Simulation summary

DFT (r2SCAN) gives the C2Hf4InZn (11-20) surface in No. 187 (4.9-Å-thick slab) a workfunction of 3.51 eV. SCAN+rVV10 gives titanium replacing indium in tetragonal silver indium sulfide (1 in every 10 substituted) (remark: doubtful: it includes the strain energy of another functional's geometry) a substitutional energy of -1.38 eV. WC predicts that a film with its surfaces parallel to the (101) planes of Ag2In (~8 Å thick ({610} of the parent cubic lattice)) has a theoretical band-gap energy of 0.00 eV. v2-sregTM predicts that the (010) surface of Pd2Au3Sn2 in C2/m (5.2 Å film) has a workfunction of 4.66 eV. SevenNet-l3i5 (machine-learned potential) predicts that a neutral vacancy on the tin sublattice (site 1 of 2) in Pb4Sn3Te7 in No. 2 (pure-element reservoirs, 28-atom supercell) has an E_f of 0.72 eV. SG4 gives the GaOTi3 (110) surface in No. 63 (11.8-Å-thick slab) a workfunction of 3.43 eV. hybrid DFT (HSE06) gives a neutral vacancy on the arsenic sublattice (site 2 of 2) in Al5As2In2P5 in No. 160 (cell size N_atoms = 42) a theoretical maximum bandgap in the neighbourhood of the Fermi energy of 0.699 eV, a theoretical highest occupied to lowest unoccupied eigenvalue gap of 0.000 eV, a net spin magnetisation per cell of 1 μB and a largest local spin magnetic moment μ_spin of 0.073 μB. MACE-MPA-0 (machine-learned potential) predicts that BIrNSr in No. 129 has a lowest Γ-point phonon frequency excluding acoustic modes (imaginary reported as negative) of 50.62 cm⁻¹. PET-OMAD-S (machine-learned potential) predicts that neutral antisite selenium on the lead sublattice (site 2 of 5) in Mg3Pb5S7Se in No. 8 (pure-element reservoirs, 48-atom supercell) has an E_f of 2.09 eV. PET-OMat-S (machine-learned potential) predicts that a neutral Si vacancy (next to 4 Ge) in SnSi4CGe4 in I-4m2 (50-atom cell, from the pure elements) has an E_f of 0.12 eV. DFT-LDA predicts that SSe3Sn4Te4 in No. 8 has an electronic density of states near the Fermi level (within about 0.4 eV) of 0.306 states/eV per atom. optB88-vdW gives Cr3Si-type PtTi3 an electronic density of states near the Fermi level (within about 0.4 eV) of 1.275 states/eV per atom.